First-principles data

Task: estimate the r2SCAN on HSE06 geometries result for In incorporated on the Hf sublattice in baddeleyite-type hafnium(IV) oxide (charge 0, spin 1/2, about C1 symmetry, nucleus: Hf with 7 O at 2.07 to 2.18 Å, 2.07 Å from the atom with the most spin) (remark: a lower, rearranged state exists; the isotropic part lacks core polarization).
Answer: isotropic hyperfine coupling constant of ¹⁷⁷Hf -20.8 MHz and ¹⁷⁷Hf anisotropic hyperfine parameter b (A∥ = a + 2b) 0.69 MHz